Computed values

- Ga2YCaAs3 in No. 156: r²SCAN+rVV10 ρ 5.00 g/cm^3, formation energy with respect to competing phases 52 meV/atom, cohesive energy per atom 4.14 eV per atom, density of states at the Fermi level 0.02 per eV per atom
- Cu8Ni5Te2 in No. 38: DFT (r2SCAN) ρ 8.94 g/cm^3, formation energy with respect to competing phases 38 meV/atom, cohesive energy per atom 3.94 eV per atom, density of states at the Fermi level 0.50 per eV per atom
- SnCa2Te3 in No. 139: DFT (r2SCAN) ρ 4.92 g/cm^3, formation energy with respect to competing phases 14 meV/atom, cohesive energy per atom 3.73 eV per atom
- YCuSe2 in P3m1: DFT (r2SCAN) ρ 5.59 g/cm^3, formation energy with respect to competing phases 12 meV/atom; vs experiment: YCuSe2 (trigonal, P-3): density = 5.57 g/cm³ (X-ray)
- Ga5CoTi in No. 123: DFT (r2SCAN) ρ 7.24 g/cm^3, formation energy with respect to competing phases -7 meV/atom, cohesive energy per atom 3.69 eV per atom, density of states at the Fermi level 0.35 per eV per atom
- Rh3Ni3GeAs3 in No. 187: DFT (r2SCAN) ρ 8.59 g/cm^3, formation energy with respect to competing phases 48 meV/atom, cohesive energy per atom 4.66 eV per atom, density of states at the Fermi level 0.44 per eV per atom
- zinc tantalate in No. 146: DFT (PBEsol) ρ 7.99 g/cm^3, formation energy with respect to competing phases 37 meV/atom
- Ga2Ru2Hf3 in No. 139: DFT (r2SCAN) ρ 12.01 g/cm^3, cohesive energy per atom 5.86 eV per atom, density of states at the Fermi level 0.534 per eV per atom